DFT results

pyridine adsorbed on Ge(100)-(2×1), with one Cl on each dimer atom (molecular adsorbate, areal density 0.78 nm⁻²) was studied in r2SCAN+rVV10 (remark: a bond of the surface opens), where its shortest N-Ge bond length between adsorbate and surface equals 1.98 Å, its largest adsorption-induced change in C-N bond length equals 0.012 Å and its largest Δd(C-C) on adsorption equals -0.011 Å.